Simulation summary

Calculations on Li on Ga's site next to Mn on Ga's site in wurtzite GaN (P63mc) (charge +1, spin 1/2, about Cs symmetry, nucleus: Ga with 4 N at 1.92 to 1.96 Å, 6.12 Å from the atom with the most spin, mean of 2 alike) with DD-PBE0 on HSE06 geometries (remark: the ground state is unsure; may not be the lowest state of this charge; may be spin-contaminated; the isotropic part lacks core polarization) yield an isotropic hyperfine parameter a(⁶⁹Ga) of 89.6 MHz and an axial hyperfine coupling constant b of ⁶⁹Ga (with A∥ = a + 2b) of 0.51 MHz.

Calculations on Mg on Ga's site next to N on O's site in β-Ga2O3 (C2/m) (charge +3, spin 1/2, on the O site with 3 Ga at a mean 1.91 Å and the Ga site with 6 O at a mean 2.00 Å, about C1 symmetry, nucleus: Ga with 4 O at 1.77 to 1.98 Å, 2.58 Å from the atom with the most spin) with hybrid DFT (HSE06) (remark: the isotropic part lacks core polarization) yield an isotropic hyperfine parameter a(⁶⁹Ga) of 75.9 MHz and an axial hyperfine coupling constant b of ⁶⁹Ga (with A∥ = a + 2b) of 7.03 MHz.

Calculations on an osmium dopant on a gallium site (Os_Ga) in zinc-blende GaAs (No. 216) (charge 0, spin 1/2, about C3v symmetry, nucleus: Ga with 4 As at 2.45 Å, 7.96 Å from the atom with the most spin, mean of 3 alike) with r2SCAN on HSE06 geometries (remark: sensitive to the k-mesh; rough, as it's sensitive to the k-mesh; the isotropic part lacks core polarization; in a test radical the isotropic part was over 25% off the all-electron value) yield an isotropic hyperfine parameter a(⁶⁹Ga) of 34.6 MHz and an axial hyperfine coupling constant b of ⁶⁹Ga (with A∥ = a + 2b) of 1.03 MHz.

With r2SCAN on HSE06 geometries, we obtain for the oxygen-sulfur pair (O_P–S_P) in cubic GaP (charge +1, spin 1/2, about Cs symmetry, nucleus: Ga with 4 P at 2.35 to 2.36 Å, 3.93 Å from the atom with the most spin, mean of 2 alike) (remark: this charge is never the stable one; the isotropic part lacks core polarization; in a test radical the isotropic part was over 25% off the all-electron value) an isotropic hyperfine parameter a(⁶⁹Ga) of 81.7 MHz and an axial hyperfine coupling constant b of ⁶⁹Ga (with A∥ = a + 2b) of 5.66 MHz.

With DD-PBE0 on HSE06 geometries, we obtain for the nitrogen-nitrogen pair (N_O–N_O) in InGaZnO4 (No. 10) (Ga and Zn ordered in rows, charge +1, spin 1/2, on the O site with 2 Ga and 2 Zn at a mean 1.99 Å and the O site with 2 Ga and 2 Zn at a mean 1.99 Å, about C2h symmetry, nucleus: Ga with 5 O at 1.88 to 2.16 Å, 3.55 Å from the atom with the most spin, mean of 4 alike) (remark: the isotropic part lacks core polarization) an isotropic hyperfine parameter a(⁶⁹Ga) of -2.96 MHz and an axial hyperfine coupling constant b of ⁶⁹Ga (with A∥ = a + 2b) of 0.33 MHz.